Simulation summary

We ran DFT-LDA on the rhombohedral GaBSb₂ (112̄0) surface (space group No. 160) (d_slab = 4.0 Å) and found that its E_vac − E_CBM is 4.1 eV.

We ran HSE06 hybrid DFT on a two-dimensional (2D) nanosheet of monoclinic ordered Hf₀.₅Zr₀.₅S₂ (space group No. 12) (layer count 1) and found that its E_vac − E_CBM is 5.0 eV.

We ran RPBE on the rhombohedral InGaAsSb (112̄0) surface (space group No. 160) (d_slab = 6.6 Å) and found that its E_vac − E_CBM is 4.4 eV.

We ran PBE+rVV10L on the 2H-SiC (101̄0) surface (5.4 Å film with H-terminated surfaces) and found that its E_vac − E_CBM is 1.7 eV.

We ran PBEsol+D3(BJ) on a sheet of InGaO2 (remark: doubtful) and found that its E_vac − E_CBM is 6.6 eV.

When the (11-20) surface of GaBNP (space group R3m) (8.0 Å film) is calculated with HSE06@PBE, the E_vac − E_CBM is 4.0 eV.

When a two-dimensional (2D) nanosheet of monoclinic WSSe (space group No. 6) (4L) is calculated with optB86b-vdW (remark: doubtful), the E_vac − E_CBM is 3.9 eV.

We ran r2SCAN meta-GGA on the cubic SrF₂ (110) surface (space group No. 225) (d_slab = 12.2 Å) and found that its E_vac − E_CBM is 0.5 eV.

We ran HSE06@PBE on the hexagonal LiO (112̄0) surface (d_slab = 4.7 Å) and found that its E_vac − E_CBM is 1.7 eV.

We ran GGA-PBE on the wurtzite AlP (101̄0) surface (d_slab = 13.5 Å) and found that its E_vac − E_CBM is 3.9 eV.

When the monoclinic SrSiN₂ (010) surface (space group No. 14) (d_slab = 7.3 Å) is calculated with HSE06@PBE, the E_vac − E_CBM is 1.4 eV.

We ran DFT-LDA on the trigonal BaCa₂Sb₂ (112̄0) surface (space group No. 164) (d_slab = 5.1 Å) and found that its E_vac − E_CBM is 2.6 eV.

We ran HSE06 hybrid DFT on the (11-20) surface of Al2NP (space group R3m) (10.3 Å film) and found that its E_vac − E_CBM is 3.8 eV.

When the (010) surface of GeSiN2O (space group Cm) (6.0 Å film) is calculated with RPBE, the E_vac − E_CBM is 4.5 eV.

We ran GGA-PBE on the orthorhombic ordered Mg₀.₈Zn₀.₂O (001) surface (space group No. 71) (d_slab = 22.6 Å) and found that its E_vac − E_CBM is 2.8 eV.

When the tetragonal PbSbO₂Br (100) surface (space group No. 107) (d_slab = 3.9 Å) is calculated with GGA-PBE, the E_vac − E_CBM is 3.1 eV.

When a (110) surface slab of AlAs (thickness ≈ 14 Å, Sb substituted for the outermost As) is calculated with GGA-PBE, the E_vac − E_CBM is 4.4 eV.

When the monoclinic ordered Cd₀.₂₅Zn₀.₇₅O (010) surface (space group No. 8) (d_slab = 8.3 Å) is calculated with WC, the E_vac − E_CBM is 5.0 eV.

We ran GGA-PBE on the polar orthorhombic ZrO₂ (100) surface (d_slab = 10.5 Å) and found that its E_vac − E_CBM is 3.7 eV. When ZrO2 (phase not stated) is measured, the electron affinity is 2.5 eV.

We ran r2SCAN meta-GGA on Se substituting for Cl in a sheet of CrOCl (25% Se) (remark: doubtful) and found that its E_vac − E_CBM is 5.4 eV.

When a sheet of Cr2F3Cl3 (space group R3) (1 layer) is calculated with LDA+U (remark: doubtful), the E_vac − E_CBM is 5.0 eV.

When a two-dimensional (2D) nanosheet of Pb₂Sn₂I₇Br is calculated with GGA-PBEsol (remark: doubtful), the E_vac − E_CBM is 4.0 eV.

We ran GGA-PBEsol on the rhombohedral ordered InP₀.₅As₀.₅ (112̄0) surface (space group No. 160) (d_slab = 4.2 Å) and found that its E_vac − E_CBM is 3.6 eV.

We ran PBE0@PBE on a two-dimensional (2D) nanosheet of rhombohedral WTe₂ (space group No. 160) (layer count 1) and found that its E_vac − E_CBM is 3.0 eV.